At the r²SCAN+rVV10 level, the band of the skeletal bend at N bonded to two C and Hf (mixed with the skeletal bend at Hf bonded to three N and Si; the 2nd highest in wavenumber of 3 such; one mode per cell) at the reacting site after the step Si-H* + Hf(NEt2)4 → Si-Hf(NEt2)3* + HNEt2 on dimerized Si(100) slab (2×1 reconstruction, one terminal H per dimer atom) (simulation cell of 1.2 nm²) (remark: the product may have lower forms) shows a vibrational frequency in the harmonic approximation of 479 cm^-1 and an ω_harm (D in place of H) of 426 cm^-1. At the r²SCAN+rVV10 level, the band of the O-H stretch of OH bonded to Ru and Si (one mode per cell) at the reacting site before the step O-Ru(EtCp)* + N2H4 → O-Ru(NHNH2)* + EtCpH (earlier: Ru(EtCp)(dmpd) binds at O-H and loses dmpd as Hdmpd; dmpd = 2,4-dimethylpentadienyl) on α-cristobalite SiO2(101) slab bearing 4.9 single silanols (≡Si-OH) per square nanometer of surface (simulation cell of 1.6 nm²) (remark: such values missed their lab check in r2SCAN+rVV10) shows a vibrational frequency in the harmonic approximation of 3789 cm^-1, an anharmonicity-corrected wavenumber (Morse model) of 3604 cm^-1 and an ω_harm (D in place of H) of 2758 cm^-1. At the rev-vdW-DF2 level, the band of the wag of NH2 bonded to Ga (one mode per cell) at the reacting site after the step N-H* + SiMe3(NMe2) → N-SiMe3* + HNMe2 on GaN(10-10) with all Ga on-top sites singly occupied by NH2 and all N on-top sites by H (simulation cell of 1.0 nm²) (remark: the product may have lower forms) shows a vibrational frequency in the harmonic approximation of 716 cm^-1. According to RPBE at r²SCAN's lattice, N_O–La_Hf in polar orthorhombic HfO2 (space group Pca2_1) (charge +1, at a 3-fold site of O, C1 symmetry, local vibrational mode: the only one, mainly a stretch of O-N) (remark: its lab check passed, but had no case like this) has a vibrational frequency in the harmonic approximation of 984 cm^-1. At the DFT (PBEsol) level, N_S–N_S in 2H-MoS2 (space group P6_3/mmc) (2H polytype, at the measured lattice, charge 0, D3h symmetry, local vibrational mode: the 3rd highest of 4, 2-fold degenerate) (remark: the structure may be metastable in r2SCAN) shows a vibrational frequency in the harmonic approximation of 653 cm^-1. At the r2SCAN meta-GGA level, Sc_Si–B_Si in 4H-SiC (4H polytype, charge 0, C1 symmetry, local vibrational mode: the 2nd highest of 3, mostly of atoms other than the defect's B, in a phonon gap) (remark: its lab check passed, but had no case like this) shows a vibrational frequency in the harmonic approximation of 680 cm^-1 and a mode wavenumber in the harmonic approximation (defect B as B-10 rather than B-11) of 680 cm^-1. According to rev-vdW-DF2, the band of the Si-H stretch of SiH3 bonded to O (the 2nd highest in wavenumber of 3 such; one mode per cell) at the reacting site after the step O-H* + SiH3(NiPr2) → O-SiH3* + HNiPr2 on amorphous InGaZnO4 with 6.9 OH/nm² (simulation cell of 1.2 nm²) (remark: such values missed their lab check in r2SCAN+rVV10; one small patch, and a learned potential made the glass; the product may have lower forms) has a vibrational frequency in the harmonic approximation of 2105 cm^-1. According to rev-vdW-DF2, the band of the rock of NH2 bonded to Si (3 modes per cell) at the reacting site before the step N-H* + SiPh(OMe)3 → N-SiPh(OMe)2* + MeOH on NH2/NH-terminated β-Si3N4(0001) (6.0 NH2 nm⁻², 6.0 NH nm⁻²) (simulation cell of 1.5 nm²) (remark: such values missed their lab check in r2SCAN+rVV10) has an intensity-weighted band centre (harmonic) of 862 cm^-1. At the r²SCAN+rVV10 level, the band of the umbrella of CH3 bonded to N (mixed with the antisymmetric deformation of CH3 bonded to N; 10 modes per cell) at the reacting site after the step Ta(NMe2)5 → Ta(NMe2)4* + NMe2* on pristine Ru(0001) slab (simulation cell of 1.0 nm²) (remark: such values missed their lab check in r2SCAN+rVV10; the product may have lower forms) shows an intensity-weighted band centre (harmonic) of 1443 cm^-1 and an ω_harm (D in place of H) of 1084 cm^-1. At the r2SCAN meta-GGA level, Si_Ga–Li_Ga in β-Ga2O3 (charge -1, at a 4-fold site of Ga and a 6-fold site of Ga, C1 symmetry, local vibrational mode: the highest of 4, mainly a stretch of O-Si) (remark: its lab check passed, but had no case like this) shows a vibrational frequency in the harmonic approximation of 974 cm^-1, a harmonic frequency with the defect's ²⁸Si replaced by ³⁰Si of 962 cm^-1 and a harmonic vibrational frequency with ¹⁸O substituted for ¹⁶O at an O site 1.61 Å from the defect Si atom of 945 cm^-1. At the DFT (PBEsol) level, the band of the C-O stretch of CO bonded to Ru (the lower in wavenumber of 2 such; one mode per cell) at the reacting site after the step Ru(chd)(CO)3 → Ru(chd)(CO)2* + CO (chd = 1,3-cyclohexadiene) on α-Al2O3(0001) (hydroxylated, bridging OH: 15.3 nm⁻²) (simulation cell of 1.4 nm²) (remark: such values missed their lab check in r2SCAN+rVV10; the product may have lower forms) shows a vibrational frequency in the harmonic approximation of 1935 cm^-1. At the RPBE at r²SCAN's lattice level, Si_Ga–N_As in GaAs (charge -1, Cs symmetry, local vibrational mode: the highest of 5, shared by the defect's Si and N) shows an ω_harm (64-site cell, 1 k-point) of 793 cm^-1. According to DFT (PBEsol), the band of the umbrella of CH3 bonded to O (one mode per cell) at the reacting site before the step OMe* + H* → MeOH (earlier: MeOH dissociates at a bond to H) on pristine Ir(111) slab (simulation cell of 1.0 nm²) (remark: such values missed their lab check in r2SCAN+rVV10) has a vibrational frequency in the harmonic approximation of 1336 cm^-1. At the r²SCAN+rVV10 level, the band of the Mo-Cl stretch of Cl bonded to Mo (one mode per cell) at the reacting site after the step MoO2Cl2 → MoOCl2* + O* on bare Al(111) (1.1 nm² cell) (remark: such values missed their lab check in r2SCAN+rVV10; the product may have lower forms) shows a vibrational frequency in the harmonic approximation of 332 cm^-1. According to r2SCAN meta-GGA, V_P–Si_In in InP (charge 0, Cs symmetry, local vibrational mode: the 4th highest of 6, in a phonon gap) (remark: its lab check passed, but had no case like this) has a vibrational frequency in the harmonic approximation of 210 cm^-1 and a harmonic frequency with the defect's ²⁸Si replaced by ³⁰Si of 206 cm^-1. At the RPBE level, P_Se–Mo_W in 2H-WSe2 (2H polytype, at the measured lattice, charge 0, Cs symmetry, local vibrational mode: the 2nd highest of 3, mainly a stretch of W-P) shows a vibrational frequency in the harmonic approximation of 349 cm^-1. According to RPBE at r²SCAN's lattice, N_i–N_i in AlN (charge 0, C1 symmetry, local vibrational mode: the 2nd highest of 3, mainly a stretch of N-N) has a vibrational frequency in the harmonic approximation of 1178 cm^-1. According to DFT (PBEsol), the band of the bend of CH bonded to two C and O (the higher in wavenumber of 2 such; one mode per cell) at the reacting site after the step AlMe2(OiPr) → AlMe(OiPr)* + Me* on pristine Mo(110) slab (simulation cell of 1.1 nm²) (remark: such values missed their lab check in r2SCAN+rVV10; the product may have lower forms) has a vibrational frequency in the harmonic approximation of 1283 cm^-1. At the r2SCAN meta-GGA level, H_i in cubic BAs (charge 0, C3v symmetry, local vibrational mode: the 4th highest of 4, a bend or wag of H across its bond to B, 2-fold degenerate, in a phonon gap) (remark: its lab check passed, but had no case like this) shows a vibrational frequency in the harmonic approximation of 586 cm^-1 and a wavenumber ν̃ in the harmonic approximation for ²H on the defect's H site of 449 cm^-1. According to rev-vdW-DF2, the band of the antisymmetric Ge-H stretch of GeH3 bonded to Ge (2 modes per cell) at the reacting site after the step GeH4(g) → GeH3* + H* (at the two atoms of one dimer (bare Ge and bare Ge)) on clean Ge(001)-2×1 (2.6 nm² cell) (remark: the product may have lower forms) has an intensity-weighted band centre (harmonic) of 2053 cm^-1. At the r2SCAN meta-GGA level, Al_In in cubic In2O3 (charge 0, S6 symmetry, local vibrational mode: the only one, in a phonon gap) (remark: its lab check passed, but had no case like this) shows a vibrational frequency in the harmonic approximation of 281 cm^-1. At the r2SCAN meta-GGA level, C_O–Al_Hf in HfZrO4 (space group Pc) (polar orthorhombic phase, Hf and Zr in alternate (001) planes, charge +3, at a 3-fold site of O, C1 symmetry, local vibrational mode: the highest of 3) (remark: its lab check passed, but had no case like this) shows a vibrational frequency in the harmonic approximation of 1376 cm^-1, a harmonic wavenumber ν̃ with the defect's carbon-12 atom replaced by carbon-13 of 1344 cm^-1 and a harmonic vibrational frequency with ¹⁸O substituted for ¹⁶O at an O site 1.29 Å from the defect C atom of 1355 cm^-1. According to DFT (PBEsol), the band of the skeletal bend at C bonded to Ni, O and Rh (mixed with the skeletal bend at Ni bonded to three C and three Rh; skeletal bend at Rh bonded to C, Ni and 9 Rh; the higher in wavenumber of 2 such; 3 modes per cell) at the reacting site after the step Ni(CO)4 → Ni(CO)3* + CO* on pristine Rh(111) slab (simulation cell of 1.0 nm²) (remark: such values missed their lab check in r2SCAN+rVV10; the product may have lower forms) has an intensity-weighted band centre (harmonic) of 399 cm^-1. At the PBEsol at r²SCAN's lattice level, Si on Ga's site next to a vacancy of Ga in zinc-blende GaP (space group F-43m) (charge -2, Cs symmetry, local vibrational mode: the 3rd highest of 4) shows an ω_harm (64-site cell, 1 k-point) of 419 cm^-1.